HSE06 hybrid DFT gives N_{i} migration in theta-Al2O3 (path: the lowest for long-range travel along one line, charge -3) (remark: a rival form or path lies close; not checked against measurements) a lowest eigenvalue of the saddle-point elastic dipole tensor relative to the orientation-averaged ground state (positive for lattice expansion) of -16.5 eV, a ΔP2 (ΔP1 ≤ ΔP2 ≤ ΔP3), principal values of the saddle-point elastic dipole minus the orientation-averaged ground-state dipole, positive = expansive of -0.1 eV and a largest eigenvalue of ΔPij = Pij(saddle) − ⟨Pij(ground state)⟩ averaged over orientations (positive for lattice expansion) of 3.6 eV.
HSE06 hybrid DFT predicts that Hf_{i} migration in cubic BN (path: the lowest for long-range travel, charge +4) (remark: not checked against measurements) has a lowest eigenvalue of the saddle-point elastic dipole tensor relative to the orientation-averaged ground state (positive for lattice expansion) of -19.0 eV, a ΔP2 (ΔP1 ≤ ΔP2 ≤ ΔP3), principal values of the saddle-point elastic dipole minus the orientation-averaged ground-state dipole, positive = expansive of 13.9 eV and a largest eigenvalue of ΔPij = Pij(saddle) − ⟨Pij(ground state)⟩ averaged over orientations (positive for lattice expansion) of 30.2 eV.